Calculated properties

When the reaction W-O + H2S → W-SH + H-O of one molecule with one W-O bond in WO3 glass (at one 1.7 Å bond picked for a low transition state, with the attacked W bonded to 4 O, and the leaving O to 1 W, in the product) is calculated with r2SCAN+rVV10 (remark: a learned potential made the glass; other bonds change too; its cells are open ones, with large voids; the attacked bond doesn't fully break), the separation between the W under attack and the departing O is 1.84 Å, the r(W_attacked–S_molecule) is 2.71 Å, the separation of the migrating hydrogen from the molecule-derived sulfur is 4.12 Å and the d(O_leaving–H_transferred) is 0.98 Å.